bare Rh(111), surface Rh atom (bonded to 9 Rh, and to O and C of the adsorbate; level with the adsorbate-free surface's top heavy atom) beside reacted W(CO)6 (split into C4O4W (on Rh) and 2 × CO (on Rh)), coverage 1.01 per nm²
functional: PBEsol ΔSCF on r2SCAN+rVV10 geometries
remark: its lab check passed, but had no case like this; other products may be lower
core-level Rh 3d5/2 binding energy (from the Fermi level, calibrated to one measured line): 307.09 eV
core-level Rh 3d5/2 binding-energy shift (relative to the substrate's own line): -0.13 eV